According to r2SCAN on HSE06 geometries, a chromium substitutional on hafnium (CrHf) in monoclinic hafnium oxide (P2_1/c) (charge 0, spin 1, about C1 symmetry, nucleus: O with 1 Cr at 1.89 Å and 2 Hf at 2.06 Å, 1.89 Å from the atom with the most spin) has a ¹⁷O CQ of -3.26 MHz and an atomic spin population (Voronoi partitioning) of 0.034 electrons.

According to r2SCAN on HSE06 geometries, the vacancy–lithium complex (V_Si–Li_i) in low quartz (silica) (charge -2, spin 1/2, about C1 symmetry, nucleus: O with 1 Si at 1.59 Å and 1 Li at 1.86 Å, 2.32 Å from the atom with the most spin) (remark: HSE06, which gave the structure, may spread the hole too far) has a ¹⁷O CQ of -6.13 MHz and an atomic spin population (Voronoi partitioning) of 0.356 electrons.

At the DD-PBE0 on HSE06 geometries level, an aluminum-site vacancy (VAl) in alpha-alumina (charge -1, spin 1, about C1 symmetry, nucleus: O with 3 Al at 1.77 to 1.84 Å, 3.12 Å from the atom with the most spin) (remark: the sign means little, as η is near 1) shows a ¹⁷O CQ of -2.03 MHz.